{"formula": "anti-Ruddlesden–Popper Ca4As2O", "sg": "I4/mmm", "case": "+1.5% biaxial strain in the (100) plane", "xc": "DD-r²SCANH", "computed Eg (direct) [eV]": 2.411}